Calculated properties

formula & space group & system & functional & remark & result \\
\hline
the aqueous cleavage of the Ge-Si bond of Ge(SiH3)3-SiH3 (a cluster model of SiGe) by water & - & 3 further explicit waters, in pure water, direct path with no adduct & r²SCAN-D4/SMD//B3LYP-D4 & this method missed its lab check; ωB97M-V's barriers for Ge and SiGe are far above those from measured etch rates & effective activation Gibbs energy at 25 °C (maximum rise above the lowest preceding minimum, reactants included) 215.5 kJ mol⁻¹; lg(k/s⁻¹) per bond from Eyring theory in pure H2O at 25 °C -25.0 \\
Ga2O3 with an amorphous structure & - & reaction Ga-O + H2O → Ga-OH + H-O of one molecule with one Ga-O bond, after reaction at a single typical 1.84 Å bond, target Ga originally 5-fold coordinated by O, leaving O 3-fold by Ga at 99° and 129° to the bond & r²SCAN+rVV10 & a learned potential made the glass; other bonds change too; the attacked bond doesn't fully break & Bader atomic charge Q of the attacked gallium centre 1.98 e; net atomic charge of the leaving O from Bader analysis -1.29 e; q_Bader(O of the molecule) -1.30 e; Bader effective charge of the H atom that undergoes transfer 0.62 e \\
the gas-phase dissociation C6F14⁺ → CF3CFCF2CF2CF2CF3 + F⁺ & - & parent molecule: perfluorohexane & ωB97M-V//ωB97X-D3(BJ) & not checked against measurements & E_diss at 0 K 10.65 eV \\
amorphous Ga-Zn oxide (Ga:Zn = 1:5) & - & O vacancy (charge +1; the missing O was bonded to 1 Ga and 3 Zn; nearest metals Ga at 1.7 Å, Zn at 1.9 Å, Zn at 2.2 Å, Zn at 2.7 Å and Zn at 3.3 Å) & r²SCAN & not checked against measurements; a learned potential made the glass; the structure isn't a minimum in HSE06; this form is never the stable one in HSE06 & overall ESR hyperfine broadening from In, Ga and H nuclei (standard deviation σ) 18.3 mT; standard deviation of the full EPR spectrum due to In, Ga and H hyperfine splittings excluding the largest-contributing nucleus 0.3 mT; spin participation ratio (as a fraction of a cell of about 150 atoms) 0.076 \\
interstitial H in a non-crystalline In-Ga-Zn mixed oxide (In:Ga:Zn = 1:1:4 by moles of metal) & - & sample mean & r²SCAN + transition-state theory & a learned potential made the glass; the activation energy is too high, to judge by measurements & log D (base 10, D in cm²/s) at 100 °C with EF pinned at the CBM and trapping in the -1 charge state -16.2; log D (base 10, D in cm²/s) at 200 °C with EF pinned at the CBM and trapping in the -1 charge state -13.1; log D (base 10, D in cm²/s) at 300 °C with EF pinned at the CBM and trapping in the -1 charge state -11.1; log D (base 10, D in cm²/s) at 400 °C with EF pinned at the CBM and trapping in the -1 charge state -9.6 \\
SiO2 on Si(110) & - & Si dangling bond (backed by three Si, a centre of the Pb family) near the interface, 0.9 Å into the Si from interface 1, total charge 0, reaction: Si• + NH3 → Si-NH2 + H & r²SCAN & one path at one site in one model; the released atom ends up bonded, not free; an end point may not be fully relaxed; the path dips below its start; not checked against measurements & ΔEIS vs. DB⁰ + NH3(g) 0.17 eV \\
the gas-phase abstraction Ru(dmpd)2 + OH → Ru(CH3C(CH2)CHC(CH2)CH2)(dmpd) + H2O & - & dmpd: 2,4-dimethylpentadienyl & PBE0-D3(BJ)//ωB97X-D3(BJ) & the same calculation in ωB97M-V missed its lab check on transition metals' reaction enthalpies & enthalpy of reaction at 298 K -86.2 kJ mol⁻¹ \\
amorphous In-Ga-Zn oxide (In:Ga:Zn = 2:1:3) & - & Zn atom (bonded to 4 O; 2.10 Å from the defect) at an O vacancy (charge +2; the missing O was bonded to 1 In, 1 Ga and 2 Zn; nearest metals Zn at 2.1 Å, Zn at 2.1 Å, In at 2.4 Å, Ga at 2.6 Å and In at 3.0 Å) & LAK on r²SCAN geometries & such values missed their lab check; a learned potential made the glass & ⁶⁷Zn quadrupole coupling constant (C_Q) 21.5 MHz \\
Ru(Me-amd)(CO) adsorbed on Ru(0001) precovered with 9.8 O per nm² & - & 1.02 nm² cell, Me-amd: N,N'-dimethylacetamidinate & rev-vdW-DF2 & - & shortest Ru-Ru bond length at the adsorbate/surface interface 2.69 Å; intra-adsorbate Ru–N bond length 2.05 Å; longest C-N bond length in the adsorbate 1.45 Å; longest Ru-C bond length in the adsorbate 2.49 Å; length of the C–C bond in the adsorbed state 1.49 Å; intra-adsorbate C–O bond length 1.16 Å \\
the gas-phase reaction SiCl(CH3)3 + cyclo[OSiH2OSiH2OSiH2OSiH2] → Si(CH3)3(OSiH2OSiH2OSiH2OSiH2Cl) & - & second reactant: a molecular model of a siloxane ring of four Si; surface modeled: silica & transition-state theory with Eckart tunneling on ωB97M-V//ωB97X-D3(BJ) & not checked against measurements & base-10 logarithm of the high-pressure-limit probability of reaction per collision at 100 °C -25.5; base-10 logarithm of the high-pressure-limit probability of reaction per collision at 200 °C -21.5; base-10 logarithm of the high-pressure-limit probability of reaction per collision at 300 °C -18.9; base-10 logarithm of the high-pressure-limit probability of reaction per collision at 400 °C -17.0 \\
CH3CH2CH2/Cu(111) adsorption system & - & - & RPBE//rev-vdW-DF2 & the same calculation in rev-vdW-DF2 missed its lab check & formation energy with CH4(g) and H2(g) as reference states 3.14 eV \\
gaseous indium triiodide (InI3) & - & I atom (bonded to In; one of 3 alike), molecule in vacuo & r²SCAN+rVV10 & - & bond distance R(I–In) 2.64 Å \\
unpassivated MgO(100) surface & - & ligand transfer O* + SO2Cl2 → O-SO2Cl* + Cl*, which hands Cl to a top Mg atom (originally bonded to 5 O), 1.41 nm² surface cell & r²SCAN+rVV10 & not checked against measurements; the ligand ends on another atom & reaction energy with the separated reactants as the zero of energy -1.72 eV \\
fluorinated α-Al2O3(0001), with 10.2 F per nm² & - & reaction Al* + 3 F* + Zn(C2H5)2(g) → Al vacancy + AlF2(C2H5)(g) + ZnF(C2H5)(g) at a top Al atom (originally bonded to 3 F and 3 O), in a rebuilt form of the surface, 1.37 nm² cell & rev-vdW-DF2//r²SCAN+rVV10 & r2SCAN+rVV10 missed its lab check on which materials etch; the starting site has a lower form; the surface has many rebuilt forms, and lower ones may exist & overall ΔE per removed atom 4.52 eV \\
alpha-AlF3 & R-3c & interstitial Cu & r²SCAN with HSE06 band edges & a lower state may be missing; less sure for a partly filled d or f shell; an unsure finite-size correction; the host's gap may be too narrow & E(2+/1+) - E_VBM 2.86 eV; E_CBM - E(2+/1+) 7.65 eV \\
CH3N(C)CHCHN(CH2)CH2 dissociation into CH2N(CH2)CHCH and CH3NC on the Ni-terminated (100) surface of δ-Ni2Si (lattice axes b < a < c) & - & - & RPBE//rev-vdW-DF2 & not checked against measurements & ΔEr (each adsorbed species calculated separately) -0.41 eV \\
diamond cubic Si & Fd-3m & interstitial N, in its lowest form at each charge & DD-r²SCAN & - & relaxation volume ΔV_rel of the 0 charge state 4.6 Å3; lowest (most negative or least positive) strain derivative of the formation energy among defect orientations, (001) biaxial tension, q = 0 -124 meV/%; upper bound over defect orientations of the formation energy change per unit tensile biaxial strain in the (001) plane, defect charge 0 141 meV/%; lowest slope of formation energy vs. tensile strain among defect orientations, uniaxial stress along [110], charge 0 -60 meV/%; dE_f/dε for uniaxial stress ∥ [110] (ε > 0 in tension, q = 0, max. over orientations) 134 meV/% \\
gas-phase oxidative addition Rh(C2H4)Cp + CH3OH → RhH(C2H4)(CH3O)Cp & - & - & r²SCAN-D4//ωB97X-D3(BJ) & the same calculation in ωB97M-V missed its lab check on transition metals' reaction enthalpies & enthalpy of reaction at 298 K -61.0 kJ mol⁻¹ \\
β-Si3N4(0001) with 6.0 NH2 and 6.0 NH per nm² & - & band of the scissor of NH2 bonded to Si (4 modes per cell) at the reacting site before the step N-H* + Hf(MeCp)2Me(OMe) → N-Hf(MeCp)2(OMe)* + CH4, 1.5 nm² cell & GGA-PBEsol & such values missed their lab check in r2SCAN+rVV10 & intensity-weighted harmonic frequency ΣI_iω_i/ΣI_i 1442 cm^-1 \\
antiparallel bilayer of ZrSe2 on GaSe midway between AbbA BaC and AbbA CbA stacking & - & atomic planes listed from the bottom, A/B/C for anions, layers strained to share one in-plane unit cell & HSE06-D3(BJ) on r²SCAN+rVV10 geometries & not checked against measurements & dipole potential step (upper vacuum relative to lower vacuum) -45.6 mV \\
gaseous tris(dimethylamido)(methyl)tin (SnMe(NMe2)3) & - & Sn atom (bonded to 3 N and C), isolated molecule & PBEsol ΔSCF on r²SCAN+rVV10 geometries & its calibration, in a metal, may not carry over & Sn 3d5/2 BE (vs. E_vac, one-point calibration to experiment) 491.34 eV \\
vapor-phase reaction of (acetylacetonato)(1,5-cyclooctadiene)rhodium with SiH4 yielding RhH(SiH3)(acac)(cod) & - & acac: acetylacetonate, cod: 1,5-cyclooctadiene & ωB97X-D3(BJ) & a species has a lower, rearranged form & molar reaction entropy ΔrS at T = 298 K and p = 1 bar -135.1 J/(mol K); zero-point energy correction to the reaction enthalpy 8.4 kJ mol⁻¹ \\
SiCl2I2* dissociation to SiCl2I* + I* on the CoSi(100) surface exposing both Co and Si & - & - & r²SCAN+rVV10//rev-vdW-DF2 & not checked against measurements; an adsorbed state has a lower form, perhaps behind a barrier; the slab's lower magnetic state isn't used & ΔEr (each adsorbed species calculated separately) -1.55 eV \\
clean (0001) surface of cobalt & - & O atom (in C5MoO5; bonded to C and Mo) of reacted Mo(CO)6 (split into C5MoO5 (on Co) and CO (on Co)), areal coverage of 1.19 per square nanometer & r²SCAN+rVV10 & other products may be lower & bond distance R(O–C) 1.23 Å; bond distance R(O–Mo) 2.28 Å; z − z(top heavy atom of the adsorbate-free surface) 2.7 Å \\
interstitial H in a non-crystalline In-Ga-Zn mixed oxide (In:Ga:Zn = 1:3:2 by moles of metal) & - & realization no. 8 of the 168-atom cell & r²SCAN + transition-state theory & a learned potential made the glass; not checked against measurements & D(H⁺)/D(D⁺) at 100 °C 2.3; D(H⁺)/D(D⁺) at 200 °C 2.0; D(H⁺)/D(D⁺) at 300 °C 1.8; D(H⁺)/D(D⁺) at 400 °C 1.7 \\
Mo3Al8 & No. 12 & Al self-interstitial (Al_i), unit cell angle β = 101° & r²SCAN + transition-state theory with r²SCAN vibrations & this method missed its lab check on diffusion in compounds & log10(D_defect,a / cm² s⁻¹) at 300 °C -12.7 \\
bare W(110) versus amorphous Si3N4 with 4.3 NH2 and 4.3 NH per nm² & - & initial uptake of tetrakis(dimethylamido)molybdenum after the inhibitor acetic acid (100 Pa; a full layer wherever it stays), precursor at 10 Pa & transition-state theory on optB88-vdW//r²SCAN+rVV10 (no better than guessing on published processes) & r2SCAN+rVV10 missed its lab check on sticking probabilities; first steps on ideal surfaces, not a film's selectivity; one patch of a glass that a learned potential made; the reference surface relaxed to a lower form; the slab has a lower form; this approach missed its lab check on selectivity; uptake on Si3N4 may be too low; uptake on W(110) is rough & log10 of the uptake selectivity for W(110) over Si3N4 (ratio of rates) at 150 °C -41.6; log10 of the uptake selectivity for W(110) over Si3N4 (ratio of rates) at 250 °C -34.3; log10 of the uptake selectivity for W(110) over Si3N4 (ratio of rates) at 350 °C -29.3 \\
near-interface H_i at the GaN(0001)/Al2O3 interface & - & z = 2.0 Å into the a-Al2O3 from interface 2, GaN N face (000-1) against amorphous Al2O3, coordination 1 O (q = +1) and 2 Al (q = -1) & HSE & one site in one model & total spin moment in charge state +1 0.00 Bohr magnetons; nearest-neighbour distance of the H atom (H–O), q = +1 0.988 Å; Q(H) from IAO analysis, charge state +1 0.37 e \\
gas-phase reaction CH2Cl2 → CH2Cl + Cl & - & - & a collision-limit estimate on CCSD(T)//PBE0-D3(BJ) & not checked against measurements & maximum possible log10 k∞ at 200 °C, k∞ in s⁻¹ -18.4; maximum possible log10 k∞ at 300 °C, k∞ in s⁻¹ -12.1; maximum possible log10 k∞ at 400 °C, k∞ in s⁻¹ -7.7 \\
hexagonal GaN & - & F interstitial defect complexed with a Ga monovacancy (F_i–V_Ga), charge +1, spin 3/2, about C3v symmetry, nucleus: F with 1 N at 1.46 Å, part of the defect, 2.58 Å from the atom with the most spin & PBEsol on HSE06 geometries & a state with opposed spins is lower; the ground state is unsure & Voronoi spin population of the atom 0.082 electrons \\
bare a-InGaZnO4 & - & C atom (in C2H5; bonded to 2 H and C, and to In of the surface) of reacted ZnEt2 (split into C2H5Zn (on O) and C2H5 (on In)), areal coverage of 0.86 per square nanometer & r²SCAN on r²SCAN+rVV10 geometries & one small patch, and a learned potential made the glass; other products may be lower & ground-state Bader charge of C -0.31 e; QTAIM charge of C in the presence of the core hole, including the hole's charge -1.15 e; screening electrons gained by the adsorbate with the core hole (Bader count, which overstates charge transfer) 0.44 \\
bare molybdenum(110) & - & reaction [C4H9S]* + Ru(EtCp)2 → EtCp* + [C4H9S]Ru(EtCp) (Ru(EtCp)2 = bis(ethylcyclopentadienyl)ruthenium) at a full inhibitor layer of butanethiol (bound by BuSH → C4H9S* + ½ H2; 5.9 per nm²), less one molecule per cell,, 1.54 nm² supercell, gas pressure 10 Pa & transition-state theory on optB88-vdW//r²SCAN+rVV10 & not checked against measurements; a structure isn't fully relaxed; from a constrained structure, not a true saddle; with estimated vibrations & log10 of the first-order rate constant for reaction of the adsorbed species, in s⁻¹, at 250 °C -35.0 \\